MgZr<sub>3</sub>As<sub>4</sub> in Cmmm; r2SCAN; average Bader volume of Mg 5.9 Å^3; average Bader volume of Zr 14.5 Å^3; average Bader volume of As 28.6 Å^3
CeLa2Cs3Se6 in C2/m, monoclinic; r2SCAN+rVV10; average Bader volume of Cs 39.1 Å^3; average Bader volume of La 22.6 Å^3; average Bader volume of Ce 21.8 Å^3; average Bader volume of Se 40.3 Å^3
V<sub>9</sub>Fe<sub>3</sub>Ga<sub>4</sub> in Pm; r2SCAN; average Bader volume of V 11.5 Å^3; average Bader volume of Fe 13.9 Å^3; average Bader volume of Ga 15.6 Å^3
La<sub>2</sub>PdZn<sub>5</sub> in Cmcm; r2SCAN; average Bader volume of La 22.8 Å^3; average Bader volume of Pd 26.8 Å^3; average Bader volume of Zn 18.1 Å^3
Y<sub>6</sub>TeO<sub>12</sub> in R-3; r2SCAN; average Bader volume of Y 12.5 Å^3; average Bader volume of Te 8.8 Å^3; average Bader volume of O 14.5 Å^3
IrGe4 in Ccce; r2SCAN; average Bader volume of Ir 20.0 Å^3; average Bader volume of Ge 16.6 Å^3
ErPt<sub>4</sub>In in F-43m; r2SCAN; average Bader volume of Er 14.6 Å^3; average Bader volume of Pt 18.9 Å^3; average Bader volume of In 17.7 Å^3
MnRhAu<sub>2</sub> in I-4m2; r2SCAN; average Bader volume of Mn 10.7 Å^3; average Bader volume of Rh 16.3 Å^3; average Bader volume of Au 18.1 Å^3
EuIrIn4 in Cmcm; r2SCAN; average Bader volume of Eu 21.2 Å^3; average Bader volume of Ir 25.2 Å^3; average Bader volume of In 23.9 Å^3
Cs<sub>2</sub>KSb<sub>2</sub>Cl<sub>9</sub> in P-3m1; r2SCAN+rVV10; average Bader volume of Cs 37.6 Å^3; average Bader volume of K 26.3 Å^3; average Bader volume of Sb 18.0 Å^3; average Bader volume of Cl 33.6 Å^3
Ti<sub>3</sub>Pt<sub>3</sub>Zn<sub>2</sub> in Immm; r2SCAN; average Bader volume of Ti 10.0 Å^3; average Bader volume of Pt 21.2 Å^3; average Bader volume of Zn 12.8 Å^3
Ta2TeS3 in Imm2; r2SCAN+rVV10; average Bader volume of Ta 13.4 Å^3; average Bader volume of Te 30.6 Å^3; average Bader volume of S 24.1 Å^3
BaAgPuS<sub>3</sub> in Cmcm; r2SCAN+rVV10; average Bader volume of Ag 18.8 Å^3; average Bader volume of Ba 26.3 Å^3; average Bader volume of Pu 20.0 Å^3; average Bader volume of S 27.7 Å^3
Ag2Ga3 in C2/c; r2SCAN; average Bader volume of Ag 19.6 Å^3; average Bader volume of Ga 17.6 Å^3
PuVO<sub>5</sub> in C2/c; r2SCAN+U; average Bader volume of Pu 15.0 Å^3; average Bader volume of V 7.7 Å^3; average Bader volume of O 17.7 Å^3
Sr3MoN4 in Pmn21; r2SCAN; average Bader volume of Sr 19.6 Å^3; average Bader volume of Mo 12.7 Å^3; average Bader volume of N 20.7 Å^3